Mg substituting for Mo at the coincidence interface of tetragonal MoSi$_2$(110) with Ti-terminated TiN(111), area per solute 0.71 nm², supercell with 4:9 surface cells, rotation angle 0.1°, in-plane strains in TiN of 0.9% and 0.6% by RPBE (remark: not checked against measurements; an idealized interface, with no sites tried inside the TiN) => segregation energy from a substitutional site in bulk MoSi2 (negative if bound) (most stable site) -1.25 eV
BN (space group F-43m), Mg on B's site next to a vacancy of N, charge +2, atom: N with 3 B at 1.50 to 1.52 Å and 1 Mg at 1.90 Å, 1.9 Å from the defect by PBEsol ΔSCF on r2SCAN geometries (remark: such values missed their lab check) => core-level N 1s binding-energy shift (relative to the perfect crystal) -0.48 eV
amorphous Ga-Zn oxide (Ga:Zn = 5:1), O atom (bonded to 3 Ga; 3.08 Å from the defect) at an O vacancy holding two H (charge 0; as two H on metals; the missing O was bonded to 2 Ga and 1 Zn; nearest metals Ga at 1.7 Å, Ga at 1.9 Å, Zn at 2.0 Å, Ga at 3.0 Å and Ga at 3.2 Å) by LAK on r2SCAN geometries (remark: such values missed their lab check; a learned potential made the glass) => quadrupole coupling C_Q of ¹⁷O 6.11 MHz
Mo-on-Si substitution near the interface between an amorphous SiO$_2$ overlayer and a MoS$_2$ monolayer, 3.1 Å into the amorphous SiO2 from interface 2, at a site bonded to 4 O, Fermi level at the VBM of monolayer MoS2, against bcc Mo and Si by HSE06+D3(BJ) (remark: one site in one model; a hybrid's energy for a metal is a doubtful reference; not checked against measurements) => formation energy (charge +1) 3.88 eV
alpha-cristobalite SiO$_2$ (101) surface, single silanol coverage 4.9 /nm², reaction O-Mn(C5H5)* + HCOOH → O-Mn(O2CH)* + CpH (co-reactant's ligand exchange; following O-H* + MnCp2 → O-Mn(C5H5)* + CpH; the grafted Mn is bonded to one O and one OH of the surface), 1.63 nm² slab cell by HSE06-D3(BJ)//r2SCAN+rVV10 (remark: r2SCAN+rVV10 missed its lab check on barriers; the reference surface isn't in its lowest form; the reference surface relaxed to a lower form; the surface rearranged as it relaxed) => activation barrier (from the adsorbed state) 0.47 eV, transition-state energy (relative to the separated reactants) -0.50 eV, reverse barrier (from the adsorbed products) 0.60 eV, overall barrier (largest rise from any state to a later one, desorption included) 0.65 eV
α-quartz GeO2 (space group P3121), interstitial Fe by r2SCAN with HSE06 band edges (remark: a lower state may be missing; a further charge may be stable) => highest stable charge 3 e, lowest stable charge -1 e
a-InZnO (In:Zn = 2:1), O atom (neighbours Zn at 1.90 Å (which has 4 O), In at 2.18 Å (5 O), In at 2.22 Å (6 O), In at 2.40 Å (6 O)), pristine structure from quench run 7, 1 eV line broadening, absolute energy scale set by the measured peak of ZnO by r2SCAN with a full core hole (remark: not checked against measurements; a learned potential made the glass) => peak cross-section of the O K-edge absorption (1st of 4 peaks) 1.02 Mb, peak cross-section of the O K-edge absorption (2nd of 4 peaks) 0.83 Mb, peak cross-section of the O K-edge absorption (3rd of 4 peaks) 0.82 Mb, peak cross-section of the O K-edge absorption (4th of 4 peaks) 0.36 Mb
uncovered (111) face of iridium, C atom (bonded to H and 2 C, and to Ir of the surface; C-C 1.45 to 1.50 Å, C-surface Ir 2.18 Å) of intact adsorbed Ir(acac)3, surface concentration Γ = 0.63 nm⁻² by RPBE ΔSCF on r2SCAN+rVV10 geometries (remark: its lab check passed, but had no case like this) => core-level C 1s binding energy (from the Fermi level, calibrated to one measured line) 283.82 eV
α-PbO2-type TiO2 with 1 La for Ti and 1 Sb for Ti in 16 formula units, lowest arrangement found, stress-free by DFT-PBEsol (remark: the same calculation in r2SCAN+rVV10 missed its lab check; the rutile cell is partly reconstructed; the rutile cell can't hold a distortion that may lower it; the α-PbO2-type cell is partly reconstructed; these methods wrongly put other TiO2 phases below rutile; the α-PbO2-type cell's phonons weren't tested) => energy relative to the rutile phase -53.6 meV per formula unit
bare Rh(111), band of the antisymmetric deformation of CH3 bonded to N (the lower in wavenumber of 2 such; 2 modes per cell) at the reacting site after the step SiMe3(NMe2) → SiMe3* + NMe2*, 1.0 nm² cell by r2SCAN+rVV10 (remark: not checked against measurements; the product may have lower forms) => infrared intensity (per cell, field normal to the surface) 0.6 km/mol
(110)-oriented silicon in which every top surface atom carries one H atom, etch step (*Si)(*SiH)2SiH + Br2(g) → (*SiH)2SiHBr + *SiBr (Br2 breaking the Si-Si back bond), periodic slab with a lateral area of 1.25 nm² by r2SCAN+rVV10 => change in the cell's outward dipole (after the step, with any gaseous product gone, from the surface before the step) -0.28 e Å
underdense amorphous InGaZnO$_4$ of density 5.24 g/cm³, H atom (neighbours Zn at 1.62 Å (which has 3 O), Zn at 1.77 Å (4 O); nearest O at 2.56 and 2.58 Å) at an O vacancy with one H 2.6 Å away (charge -1; as H on metal; the missing O was bonded to 2 In and 2 Zn; the metals nearest to the vacant site are In at 1.6 Å, In at 2.0 Å, Zn at 2.2 Å, Zn at 2.3 Å and Ga at 3.4 Å) by HSE06 on r2SCAN geometries (remark: such values missed their lab check, which had only other elements; a learned potential made the glass; metals trap two of the electrons, and in HSE06 such forms are almost never as stable as charge +1) => quadrupole coupling C_Q of ²H 0.048 MHz, field-gradient asymmetry η 0.68